First-principles data

Compound  System  Method  Remark  Result
clean InAs(110) slab  etch step (*As)2(*AsCl)InCl → the surface without it + InCl(g) (InCl leaving; once the site has reacted with 1 Cl2), 1.57 nm² cell  HSE06-D3(BJ)//r2SCAN+rVV10  not checked against measurements; other bonds change too  reaction energy (to the separated products) 2.78 eV; desorption energy of the gaseous product 1.14 eV
CH₃O* → HCHO* + H* on θ-CuAl₂(101) (Al/Cu-terminated)  -  rev-vdW-DF2  not checked against measurements  reaction energy (each species adsorbed separately) 0.68 eV